Calculated properties

## bare TiN(100) slab, reaction [C2H2N3]* + MoO2Cl2 → Cl* + [C2H2N3]MoO2Cl* at a full inhibitor layer of 1,2,4-triazole (bound by triazole → C2H2N3* + ½ H2; 5.6 per nm²), less one molecule per cell,, slab cell with a surface area of 1.78 nm²
r2SCAN+rVV10 results
remark: not checked against measurements
apparent barrier (transition state vs. separated reactants): -0.85 eV
surface reaction barrier starting from the adsorbed state: 1.15 eV

## W(110) (clean surface), reaction Mo(PhEt)2 → C16H19Mo* + H* (by C-H scission; Mo(PhEt)2 = bis(ethylbenzene)molybdenum) at a full inhibitor layer of bis(dimethylamino)dimethylsilane (bound by SiMe2(NMe2)2 → SiC4H12N* + C2H6N*; 1.3 per nm²), slab cell with a surface area of 1.48 nm²
optB88-vdW//r2SCAN+rVV10 results
remark: not checked against measurements; a structure isn't fully relaxed; the inhibitors move aside, over an unknown barrier
apparent barrier (transition state vs. separated reactants): 0.52 eV
ΔETS = ETS(with inhibitor) − ETS(without inhibitor), best site on each surface: 3.41 eV
energy of the adsorbed products relative to the separated reactants: -0.69 eV